DFT results

## InScO₃ (11-20) surface in R3c, No. 161, 10.9 Å thin film
GGA-PBE results
⟨d_NN⟩: 2.062 angstrom
distance between the top and bottom atomic planes of the slab: 10.16 angstrom
separation of the closest pair of atoms: 1.918 angstrom

## PdTe₂ (1 1 1) surface in Pa-3, No. 205, 3.8 Å thin film
GGA-PBEsol results
⟨d_NN⟩: 2.835 angstrom
distance between the top and bottom atomic planes of the slab: 1.824 angstrom
separation of the closest pair of atoms: 2.835 angstrom

## Sc₂Ni₂Sn (1 0 0) surface in P4/mbm, No. 127, 7.0 Å thin film
LDA results
⟨d_NN⟩: 2.515 angstrom
distance between the top and bottom atomic planes of the slab: 5.562 angstrom
separation of the closest pair of atoms: 2.439 angstrom

## NbMoAs₂ (0 1 0) surface in P2₁/m, No. 11, 3.5 Å thin film
GGA-PBE results
⟨d_NN⟩: 2.542 angstrom
distance between the top and bottom atomic planes of the slab: 2.507 angstrom
separation of the closest pair of atoms: 2.519 angstrom

## ordered CuS₀.₅Te₀.₅ in P4mm, No. 99, two-dimensional structure, number of layers: 4
PBE+D3(BJ) results
⟨d_NN⟩: 2.373 angstrom
vertical height h between the lowest and highest atoms: 19.57 angstrom
average interlayer spacing: 5.441 angstrom

## ordered Ge₀.₅Si₀.₅O₂ (0 0 1) surface in P2/c, No. 13, 7.0 Å thin film
GGA-PBE results
⟨d_NN⟩: 1.724 angstrom
distance between the top and bottom atomic planes of the slab: 6.619 angstrom
separation of the closest pair of atoms: 1.652 angstrom

## NbP in I41md, (110) surface, 4.7 Å film
GGA-PBEsol results
⟨d_NN⟩: 2.484 angstrom
distance between the top and bottom atomic planes of the slab: 3.775 angstrom
separation of the closest pair of atoms: 2.451 angstrom

## Mo₃InSe₃ (0001) surface in P6₃/m, No. 176, 8.9 Å thin film
LDA results
⟨d_NN⟩: 2.597 angstrom
distance between the top and bottom atomic planes of the slab: 6.907 angstrom
separation of the closest pair of atoms: 2.504 angstrom

## Al₂B₂As₃Sb (0 1 0) surface in Cm, No. 8, 7.4 Å thin film
GGA-PBEsol results
⟨d_NN⟩: 2.188 angstrom
distance between the top and bottom atomic planes of the slab: 6.405 angstrom
separation of the closest pair of atoms: 2.018 angstrom

## Ga₂AlAsSb₂ (0 1 0) surface in Imm2, No. 44, 4.3 Å thin film
GGA-PBE results
⟨d_NN⟩: 2.550 angstrom
distance between the top and bottom atomic planes of the slab: 2.835 angstrom
separation of the closest pair of atoms: 2.431 angstrom

## ordered Hf₀.₄Zr₀.₂Ti₀.₄S₂ in C2, No. 5, two-dimensional structure, thickness 1 layer
PBE+D3(BJ) results
⟨d_NN⟩: 2.464 angstrom
vertical height h between the lowest and highest atoms: 2.910 angstrom
lattice parameter a: 6.120 angstrom
b: 17.66 angstrom

## CuPt-type In₀.₅Al₀.₅P (11-20) surface, 4.0 Å thin film
GGA-PBEsol results
⟨d_NN⟩: 2.351 angstrom
distance between the top and bottom atomic planes of the slab: 2.635 angstrom
separation of the closest pair of atoms: 2.298 angstrom

## SnSi₄C₃Ge₂ (11-20) surface in R3m, No. 160, 5.3 Å thin film
GGA-PBE results
⟨d_NN⟩: 2.025 angstrom
distance between the top and bottom atomic planes of the slab: 4.884 angstrom
separation of the closest pair of atoms: 1.543 angstrom

## ScVSi2 in Pmn21, (100) surface, 5.4 Å film
GGA-PBE results
⟨d_NN⟩: 2.493 angstrom
distance between the top and bottom atomic planes of the slab: 4.029 angstrom
separation of the closest pair of atoms: 2.383 angstrom

## MgSiO₃ (0 0 1) surface in Pnma, No. 62, 9.7 Å thin film
GGA-PBE results
⟨d_NN⟩: 1.825 angstrom
distance between the top and bottom atomic planes of the slab: 8.980 angstrom
separation of the closest pair of atoms: 1.667 angstrom

## Li3Ag2 in P4/mmm, (110) surface, 4.5 Å film
GGA-PBEsol results
⟨d_NN⟩: 2.723 angstrom
distance between the top and bottom atomic planes of the slab: 3.117 angstrom
separation of the closest pair of atoms: 2.639 angstrom

## Ru₂IrAg (1 1 0) surface in Pmmm, No. 47, 6.7 Å thin film
GGA-PBE results
⟨d_NN⟩: 2.642 angstrom
distance between the top and bottom atomic planes of the slab: 4.905 angstrom
separation of the closest pair of atoms: 2.554 angstrom

## MoW₂S₃Te₃, two-dimensional structure
GGA-PBE results
⟨d_NN⟩: 2.530 angstrom
vertical height h between the lowest and highest atoms: 3.384 angstrom
lattice parameter a: 5.835 angstrom
mean W–neighbor distance (6 nearest neighbors): 2.582 angstrom
mean Mo–neighbor distance (6 nearest neighbors): 2.585 angstrom

## zinc-blende BP (1 1 0) surface in F-43m, No. 216, 16.0 Å thin film
r²SCAN results
⟨d_NN⟩: 1.941 angstrom
distance between the top and bottom atomic planes of the slab: 14.70 angstrom
separation of the closest pair of atoms: 1.889 angstrom

## InSn in P63/mmc, (10-10) surface, 12.0 Å film
GGA-PBE results
⟨d_NN⟩: 3.064 angstrom
distance between the top and bottom atomic planes of the slab: 9.200 angstrom
separation of the closest pair of atoms: 3.002 angstrom

## LiInS₂, thin (11-20)-oriented layer, about 8 Å thick, orientation given in the ordered crystal's axes, with tellurium in place of the outermost sulfur
GGA-PBEsol results
⟨d_NN⟩: 2.490 angstrom
vertical height h between the lowest and highest atoms: 7.257 angstrom
substituent–host nearest-neighbor distance in the film: 2.713 angstrom

## orthorhombic PtSi (0 0 1) surface in Pnma, No. 62, 5.9 Å thin film
GGA-PBEsol results
⟨d_NN⟩: 2.403 angstrom
distance between the top and bottom atomic planes of the slab: 4.843 angstrom
separation of the closest pair of atoms: 2.379 angstrom

## NbW₃S₈ in Cm, No. 8, two-dimensional structure, number of layers: 2
PBE+D3(BJ) results
⟨d_NN⟩: 2.410 angstrom
vertical height h between the lowest and highest atoms: 9.108 angstrom
average interlayer spacing: 5.938 angstrom

## anti-ThCr2Si2-type La₂BiO₂ (1 0 1) surface, 11.6 Å thin film
GGA-PBEsol results
⟨d_NN⟩: 2.499 angstrom
distance between the top and bottom atomic planes of the slab: 10.14 angstrom
separation of the closest pair of atoms: 2.212 angstrom